Calculated properties

r2SCAN predicts that GdYS3 [Pnma] has a Néel point of 7.4 K, a mean-field critical temperature of 13 K, a paramagnetic Curie–Weiss temperature of -13 K, a magnon energy bandwidth of 0.97 meV and a maximum magnon velocity v_max of 0.54 km/s. r2SCAN gives Zr2CuZn [P4/mmm] an enthalpy of formation of -0.19 eV atom⁻¹. r2SCAN gives Ba2PtIn2 [C2/m, no. 12] a shear modulus μ of 12.7 GPa, an E-modulus of 33.7 GPa, a Poisson's ratio ν of 0.33, a mass density of 7.06 g/cm³, a bulk modulus of 31.6 GPa and a universal anisotropy of 1.5. HSE06 gives Ni(H3PO4)2(H2PO4)2 [P-1, no. 2] a theoretical lowest direct bandgap of 6.16 eV. r2SCAN predicts that Pt2MnIn [I4/mmm] has an average interband dielectric loss factor ε″ over the 800–2500 nm band of 20. r2SCAN gives RbSrRu2O8 [C2/m] a rubidium electric field gradient (V_zz) of -6.87 ×10²¹ V/m², an asymmetry parameter η of the Rb EFG tensor of 0.24, a Rb NQCC (absolute value) of 22.2 MHz, a highest ν_NQR(Rb) of 11.2 MHz, a strontium electric field gradient (V_zz) of -8.00 ×10²¹ V/m² and an asymmetry parameter η of the Sr EFG tensor of 0.03. r2SCAN gives ScInSeS [R3m, no. 160] a conduction-band effective mass of 0.54 m_0. r2SCAN predicts that Ca2Cu2Ag [P4/mbm, no. 127] has a DOS(E_F) of 0.40 per eV per atom. r2SCAN gives LaMg3In4 [P4/mmm, no. 123] an ε_2^inter(3 eV) of 10 and an ε_2^inter(5 eV) of 3.3. r2SCAN+rVV10 predicts that H5IO6 [P21/c, no. 14] has a conduction-band effective mass of 0.67 m_0. r2SCAN predicts that Fe6AlGe [P4/mmm, no. 123] has a closest Fe–Fe contact distance of 2.52 Å, a Fe–Ge nearest-neighbor distance of 2.52 Å and a Fe–Al nearest-neighbor distance of 2.53 Å. r2SCAN predicts that LaYAl4 [F-43m, no. 216] has a lanthanum electric field gradient (V_zz) of 0.00 ×10²¹ V/m², an yttrium electric field gradient (V_zz) of 0.00 ×10²¹ V/m², an aluminum electric field gradient (V_zz) of 1.34 ×10²¹ V/m², an asymmetry parameter η of the Al EFG tensor of 0.00, an Al NQCC (absolute value) of 4.74 MHz and a highest ν_NQR(Al) of 1.42 MHz.